Simulation summary

formula & symmetry & case & functional & remark & result \\
\hline
ScMo$_5$ intermetallic & No. 65 & - & r²SCAN+SOC & - & density of states within about 0.4 eV of the Fermi level 0.603 states/eV per atom \\
vanadium gallium carbide (V$_4$GaC$_2$) & No. 63 & In-on-Ga substitution, 1 in 6 & r²SCAN+SOC & - & substitution energy 1.59 eV \\
AuCuSn$_2$ intermetallic & No. 164 & - & DFT-HSE06 & doubtful: it includes the strain energy of another functional's geometry & formation energy -0.08 eV per atom \\
scandium gold germanide (Sc$_4$Au$_3$Ge) & No. 166 & (10$\bar{1}$0) slab, 5.5 Å film & DFT (LDA) & - & work function 3.45 eV \\
zirconium niobium boride (ZrNbB$_2$) & No. 5 & N-on-B substitution (9-fold site), 1 in 14 & DFT-r2SCAN & - & density of states within about 0.4 eV of the Fermi level 0.316 states/eV per atom \\
Hf6Fe5Co & Immm & - & MACE-MPA-0 (machine-learned potential) & - & lowest optical phonon at the zone centre (negative if imaginary) 78.23 cm⁻¹ \\
YMnPt$_6$ intermetallic & No. 123 & neutral Mn vacancy, 32-atom cell, from the pure elements & DFT-HSE06 & doubtful: it includes the strain energy of another functional's geometry & formation energy 3.13 eV \\
tantalum tungsten molybdenum phosphide (TaW$_2$MoP$_4$) & No. 187 & - & SevenNet-l3i5 (machine-learned potential) & - & bulk modulus 235 GPa \\
tin germanide (Sn$_2$Ge$_5$) & No. 2 & - & r²SCAN+SOC & - & density of states within about 0.4 eV of the Fermi level 0.057 states/eV per atom \\
BSe & P-3m1 & sheet, 1 layer & DFT (LDA) & - & cleavage energy 0.12 J/m² \\
(001)-oriented low-cristobalite BeF$_2$ surface & - & 6.6 Å film & HSE12 & - & electron affinity 1.78 eV \\
rubidium indium bromide (Rb$_2$InBr$_5$) & No. 123 & - & PBEsol+D3 & - & shear modulus (Hill average) 5.99 GPa; Young's modulus (Hill average) 16.18 GPa; elastic constant C11 36.54 GPa; elastic constant C12 4.58 GPa; elastic constant C13 7.39 GPa; elastic constant C33 53.31 GPa \\
rock salt MgSe & - & Au-on-Mg substitution, 1 in 16 & SOGGA & - & substitution energy 3.69 eV \\
Ba$_2$In intermetallic & No. 62 & (100) slab, 15.7 Å film & SOGGA & doubtful: it includes the strain energy of another functional's geometry & surface energy 0.52 J/m² \\
LaSc$_2$Ga$_4$ intermetallic & No. 71 & - & vdW-DF-C09 & - & density of states within about 0.2 eV of the Fermi level 0.625 states/eV per atom \\
cesium potassium bromide (CsK$_2$Br$_3$) & No. 164 & - & DFT-r2SCAN & - & lattice constant a 4.812 Å; lattice constant c 11.97 Å \\
Hf5MoN6 & P-62m & (10-10) surface, 9.2 Å film & DFT-r2SCAN & - & theoretical band gap 0.00 eV \\
calcium manganese phosphide (Ca$_5$MnP$_4$) & No. 8 & (010) slab, 8.1 Å film & r²SCAN+rVV10 & not the ground state & ionization energy 3.33 eV \\
Sc4SbTe3 & I4/mmm & (100) surface, 11.6 Å film & DFT-HSE06 & - & theoretical band gap 0.00 eV \\
Y5AuTe4 & - & (001) slab, ca. 9 Å thick, in the ordered crystal's own setting, outermost Y sites occupied by Gd & DFT-PBEsol & - & magnetic moment 2.40 μB per atom \\
MgNi$_2$Al intermetallic & No. 123 & (110) slab, 6.1 Å film & HSEsol & doubtful: it includes the strain energy of another functional's geometry & surface energy 1.67 J/m² \\
barium lead fluoride (Ba$_2$PbF$_6$) & No. 71 & - & PET-MAD-S 1.6 (machine-learned potential) & - & formation energy -3.68 eV per atom \\
Rh$_2$Ni$_3$ intermetallic & No. 71 & (001) slab, 12.8 Å film & DFT-PBEsol & - & density of states within about 0.2 eV of the Fermi level 1.920 states/eV per atom; spin polarisation near the Fermi level -28.51 %; largest spin moment on one atom 0.713 μB \\
MgGa$_3$ intermetallic & No. 221 & - & DFT-r2SCAN & - & formation energy -0.04 eV per atom \\
Mg4Te3S & Cm & - & DFT-PBEsol & - & static dielectric constant 8.1 \\
BaRuCoO5 & C2/c & (010) surface, 9.3 Å film & DFT-r2SCAN & doubtful & density of states within about 0.2 eV of the Fermi level 0.400 states/eV per atom; spin polarisation near the Fermi level -49.95 %; largest spin moment on one atom 2.787 μB \\
Ti3Ru8Al5 & I4mm & neutral Ru vacancy (site 4 of 4), 32-atom cell & DFT-HSE06 & - & density of states within about 0.4 eV of the Fermi level 0.397 states/eV per atom \\
TaW$_4$S$_9$Te & No. 160 & - & rVV10 & - & density of states within about 0.4 eV of the Fermi level 0.175 states/eV per atom \\
Sc$_4$SnSbTe$_2$ & No. 10 & Br-on-Te substitution (site 1 of 2), 12.5% Br & DFT-r2SCAN & - & density of states within about 0.4 eV of the Fermi level 0.412 states/eV per atom \\
rubidium carbide (RbC) & No. 62 & (010) slab, 9.4 Å film & HISS+SOC & - & theoretical band gap 3.59 eV \\
gallium sulfide (GaS$_2$) & No. 2 & 2D slab, 3 layers & PBEsol+D3 & - & electron effective mass 0.35 electron masses \\
VMoSb4 & Cm & W substituting for Mo, 1 in 6 & HSE12s & - & density of states within about 0.4 eV of the Fermi level 0.305 states/eV per atom \\